Computed values

[a collision-limit estimate on ωB97M-V//PBE0-D3(BJ) with Lindemann falloff] gas-phase reaction iPr-dad → CH3CH(CH3)NCHCHNCHCH3 + CH3, iPr-dad: 1,4-diisopropyl-1,4-diazabutadiene (remark: not checked against measurements): log10 of an upper bound on the rate constant in s⁻¹ at 300 °C, in 100 Pa of N2 = -7.1
[optB88-vdW//PBE0-D3(BJ)] gas-phase reaction CH3CH2NHCH3 → CH3NHCH2 + CH3: reaction enthalpy at 298 K = 321.8 kJ/mol
[r²SCAN+rVV10] bare W(110) surface, (tert-butylimido)tris(dimethylamido)tantalum adsorbed on a full inhibitor layer of aniline (bound by aniline → C6H6N* + ½ H2; 2.0 per nm²), simulation cell cross-section 1.48 nm² (remark: not checked against measurements): adsorption energy for molecular (undissociated) adsorption, negative if favorable = -1.15 eV
[r²SCAN + Boltzmann transport with electron-phonon scattering] rock-salt TiN (Fm-3m) (remark: this method missed its lab check): ρph(295 K) = 16.4 μΩ-cm, electron mean free path at 295 K, ρλ/ρph = 3.67 nm
[CCSD(T)//PBE0-D3(BJ)] the gas-phase reaction PH2 → PH + H: bond dissociation enthalpy (BDE) at 298 K = 318.2 kJ/mol
[r²SCAN+rVV10] GaN (wurtzite), Zn content 25% and Hf content 25% of cation sites, cell and ions relaxed to zero stress, single Ga24Zn12Hf12N48 SQS cell (remark: this method missed its lab check): optical dielectric constant normal to the c-axis = 6.11, extraordinary component of the high-frequency dielectric tensor, E ∥ c = 6.29
[DFT (r2SCAN)] In at the Σ7 (21-30)[0001] symmetric tilt grain boundary in hcp Ru, one solute atom per 0.61 nm² (remark: only its sign was checked against measurements; the host has moments that may be an artifact): Rice-Wang embrittlement energy per solute atom, signed negative for embrittlers and positive for cohesion enhancers, solute not redistributed after cleavage = -0.66 eV, change in work of separation per unit area (solute left in its as-cleaved position) = -0.17 J/m2
[DFT (r2SCAN)] a-In–Ga–Zn–O with cation ratio In:Ga:Zn = 2:2:1, Ga atom (bonded to 5 O at 1.88 to 2.08 Å), quenched sample no. 6, free of defects (remark: such values missed their lab check; a learned potential made the glass): C_Q(⁷¹Ga) = 13.7 MHz, asymmetry parameter η of the electric field gradient tensor = 0.71
[optB88-vdW//r²SCAN+rVV10] non-crystalline HfO2 with an areal fluorine density of 6.7 atoms nm⁻², inhibitor layer of (dimethylamino)trimethylsilane (bound by SiMe3(NMe2) + F* → C2H6N* + SiC3H9F), simulation cell cross-section 1.19 nm² (remark: r2SCAN+rVV10 missed its lab check on layers' densities and losses; another form might fill its gaps; one patch of a glass that a learned potential made; the slab has a lower form; this layer may not form): incremental reaction energy per molecule from 1.7 to 2.5 molecules per nm² = -0.08 eV, incremental reaction energy per molecule from 2.5 to 3.3 molecules per nm² = 0.40 eV
[B2GP-PLYP-D3(BJ)//ωB97X-D3(BJ)] ionizing collision of an electron with a free ClCO molecule producing CO + Cl⁺ + 2e (remark: not checked against measurements): thermochemical reaction threshold ΔE(0 K) = 13.20 eV
[HSE06-D3(BJ)//r²SCAN+rVV10] hydroxylated monoclinic ZrO2(-111), with 2.3 terminal OH, 2.3 bridging OH and 2.3 H2O per nm², reaction O-H* + GaMe3 → O-GaMe2* + CH4 (first ligand exchange), periodic surface cell, 1.33 nm² (remark: not checked against measurements): reaction energy from separated reactants to separated products = -2.09 eV, reaction energy ΔE, separated reactants → adsorbed products (before desorption) = -2.40 eV, desorption energy E_des (gaseous product) = 0.31 eV
[LAK ΔSCF on r²SCAN geometries] amorphous ternary oxide containing indium and zinc in a mole ratio of 1 to 2, metal with a share of the trapped electrons at an O vacancy holding one H (charge -1; with two electrons trapped on metals) (remark: not checked against measurements; a learned potential made the glass; most sites may ionize in a larger cell; most sites are probably less stable than at charge +1): 1σ scatter in ΔEB(In 3d) over 7 sites where the atom is In = 0.22 eV
[optB88-vdW//rev-vdW-DF2] *CH2C(C)CH2 → *CH2CCH2 + *C on β-Mo2N(001) (Mo/N-terminated) (remark: not checked against measurements): reaction energy relative to isolated adsorbed species, without coadsorbate interactions = -0.26 eV
[PBEsol on HSE06 geometries] BN (F-43m), vacancy of B, charge 0, spin 3/2, about Td symmetry, nucleus: B with 4 N at 1.56 Å, 2.97 Å from the atom with the most spin, mean of 6 alike: ¹¹B Fermi contact term A_iso = -0.31 MHz, A_dip(¹¹B) (A∥ = A_iso + 2A_dip) = 0.33 MHz, ¹¹B nuclear quadrupole coupling eQV_zz/h = -0.04 MHz, Voronoi atomic spin population ρ = 0.000 electrons
[harmonic transition-state theory on rev-vdW-DF2] elementary step star-C4(ads) → CCC(ads) + C(ads) on Mo(110), star-C4: three bare carbon atoms around a fourth (remark: this method missed its lab check on barriers): 200 °C forward rate constant, log10(k/s⁻¹) = 10.3, 300 °C forward rate constant, log10(k/s⁻¹) = 10.8, 400 °C forward rate constant, log10(k/s⁻¹) = 11.2, log₁₀(k_−1/s⁻¹), reverse step, per site with θ = 1 for each reacting adsorbate, T = 300 °C = -3.2
[optB88-vdW//rev-vdW-DF2] MoH adsorbate on Mo5Si3(110), Si-terminated (remark: the same calculation in rev-vdW-DF2 missed its lab check): formation energy from bulk Mo and gaseous H2 = 1.03 eV
[ωB97M-V/SMD//B3LYP-D4] Si–Si bond oxidation by H2O2 in the presence of HCl in water (Si(SiH3)(OH)2-SiH3 cluster model of Si), nonconcerted oxidation, 3 additional explicit H₂O, 1 M preformed etchant complex (remark: this method missed its lab check; in ωB97M-V/SMD it lies below a neighboring minimum, so is no barrier from that side): relative Gibbs energy of TS1 (Si-O bond forming and H transfer, 25 °C, separated reactants taken as zero) = 52.2 kJ/mol
[DFT (r2SCAN)] a-In–Ga–Zn–O with cation ratio In:Ga:Zn = 1:1:2, O atom (bonded to 1 In, 1 Ga and 2 Zn; 3.23 Å from the defect) at an O vacancy (charge +2; the missing O was bonded to 1 In, 1 Ga and 2 Zn; nearest metals Zn at 2.4 Å, Zn at 2.4 Å, Ga at 2.6 Å, Zn at 3.3 Å and Ga at 3.4 Å) (remark: not checked against measurements; a learned potential made the glass; includes a lasting rearrangement of the glass; without the cell's charged background, about 0.2 eV higher per unit of positive charge; with the core hole its sign may differ): initial-state chemical shift of the O 1s binding energy from its mean in the defect-free film = -0.07 eV, O 1s binding energy shift in the initial-state approximation, relative to the same atom without the defect = -0.20 eV
[ωB97M-V//ωB97X-D3(BJ)] gaseous Si(NH2)3, name: triamidosilicon: Si-centred 3p character of the orbital holding the additional electron in the structurally relaxed anion = 42 %, Si-centred 3s character of the orbital holding the additional electron in the structurally relaxed anion = 24 %, N-centred 2p character of the orbital holding the additional electron in the structurally relaxed anion = 17 %, H-centred 1s character of the orbital holding the additional electron in the structurally relaxed anion = 7 %, contribution from outside the free atoms' occupied shells to the extra electron's orbital in the optimised anion = 6 %, RMS radius of the excess-electron orbital in the relaxed anion = 2.0 Å
[LAK + Boltzmann transport with a constant mean free path] Pt-In compound Pt13In9 (C2/m), r2SCAN-relaxed structure, b < c < a (remark: the same calculation in r2SCAN missed its lab check; the mean Hall coefficient's sign depends on the scattering that is assumed): orientationally averaged weak-field ordinary Hall coefficient at 295 K = -2.00 ×10⁻¹⁰ m³/C
[B3LYP-D4/C-PCM with no outer waters] uncharged aqueous species [CrF3(H2O)3], octahedral, S = 3/2 (remark: a structure keeps a stray imaginary mode): harmonic wavenumber of the highest-frequency mode = 3813 cm-1
[RPBE ΔSCF on r²SCAN+rVV10 geometries] Ir(111)-(2×2) with 0.25 ML of O in fcc sites, O atom (bonded to H and C, and to Ir of the surface) of intact adsorbed hexafluoroacetylacetone (enol), surface coverage 0.98 nm⁻² (remark: not checked against measurements; a bond of the surface opens): core-level O 1s binding-energy shift (relative to O bonded to H and C in gaseous Hhfac, after adding the adsorbate-free surface's work function) = -2.12 eV
[ωB97X-D3(BJ)] gaseous c-C3F6⁻, doublet, anion of: hexafluorocyclopropane: charge on each fluorine atom by Hirshfeld partitioning = -0.17 e, charge on each carbon atom by Hirshfeld partitioning = 0.01 e, Hirshfeld spin on each F = 0.08, Hirshfeld spin on each C = 0.18
[HSE06 on r²SCAN geometries] amorphous ternary oxide containing indium and zinc in a mole ratio of 1 to 3, Zn atom (bonded to 4 O; 3.85 Å from the defect) at interstitial H (charge -1; as a hydroxyl; nearest metals Zn at 2.3 Å, Zn at 2.4 Å, Zn at 2.5 Å, Zn at 2.7 Å and Zn at 2.9 Å) (remark: such values missed their lab check; a learned potential made the glass; it may ionize in a larger cell; metals trap two of the electrons, and in HSE06 such forms are almost never as stable as charge +1; includes a lasting rearrangement of the glass): ⁶⁷Zn NQCC (C_Q) = 24.8 MHz
[PBEsol on rescaled r²SCAN geometries] copper dialuminide (I4/mcm), suspended 0.8 nm diameter [100]-oriented nanowire, 21 atoms per unit cell, composition Al14Cu7 (remark: this method missed its lab check on elements' work functions): Φ = 4.19 eV
[CCSD(T) with measured sublimation enthalpies and rev-vdW-DF2's formation energy of the solid] reaction Ru(chd)(CO)3(g) + 6 Al(C2H5)3(g) → RuAl6(s) + C6H6(g) + 9 C2H4(g) + 9 C2H6(g) + 3 CO(g) + H2(g), chd: 1,3-cyclohexadiene: enthalpy change of the reaction at 298 K = 0.15 eV
[r²SCAN+rVV10] OH/H-terminated Si0.5Ge0.5(100) (OH on Si and H on Ge in each dimer, alternating sides of the row), etch step (*Ge)(*GeH)(*Si)Si(OH) + HCl(g) → (*Ge)(*GeH)(*Si)SiCl + H2O(g) (HCl replacing OH), reactant geometry at Si: r(Si–O) = 1.66, r(Si–Si) = 2.36, r(Si–Ge) = 2.40 and 2.47 Å, scissile bond 1.66 Å, A_cell = 1.22 nm² (remark: one random arrangement of the alloy): Si–Cl distance of the newly created bond at the product geometry = 2.08 Å
[B2GP-PLYP-D3(BJ)//ωB97X-D3(BJ)] the gas-phase ion-pair formation e⁻ + SiF3(OPh) → SiF2(OPh)⁺ + F⁻ + e⁻ (remark: not checked against measurements): thermochemical reaction threshold ΔE(0 K) = 11.42 eV
[rev-vdW-DF2] gaseous NbCl5 in the saturated vapor over solid Nb2Cl10, molecular solid, space group: C2/m, formula units per primitive cell: 3 (remark: this method missed its lab check on differences between like compounds; melting and decomposition are ignored; this functional's sublimation energies depend on the pseudopotentials): mole fraction at the temperature giving a vapor pressure of 1 Torr = 1
[r²SCAN+rVV10] Si(001)-2×1 surface with a single subsurface P atom beneath the reactive site, otherwise clean, reaction SiH2* → SiH* + H* (decomposition of an adsorbed fragment; the group's H moves to a surface Si atom that is bonded to its site) bridging neighbouring atoms of two dimers in one row (Si and Si), periodic surface cell, 2.36 nm² (remark: this method missed its lab check on barriers): ΔE‡ = 0.93 eV, activation energy of the reverse reaction = 0.85 eV
[HSE06 ΔSCF on r²SCAN+rVV10 geometries] hydroxylated β-Ga2O3(010) surface with 5.8 terminal and 5.8 bridging OH groups per nm², Hf atom (in C9H24HfN3; bonded to 3 N, and to 3 O of the surface) of the adsorbed product of the step O-H* + Hf(NEtMe)4 → O-Hf(NEtMe)3* + HNEtMe, surface coverage 0.73 nm⁻² (remark: its lab check passed, but had no case like this; its calibration, in a metal, may not carry over; the product may have lower forms; less sure for a transition metal in a compound): Hf 4f7/2 XPS binding energy referred to the vacuum level of the surface before adsorption and calibrated to a single measured peak = 20.03 eV
[DFT (r2SCAN)] ordered Hf0.5Zr0.5O2 (Pc), Co_i diffusion, an ordered alloy, path: the lowest for long-range travel along one line, charge 0 (remark: a rival form or path lies close; the supercell may bias an open shell's anisotropy; not checked against measurements): rate of change of the diffusion barrier with equibiaxial tensile strain in the (001) plane = -109 meV/%, change in migration barrier per unit tensile strain, uniaxial stress along [100] = -45 meV/%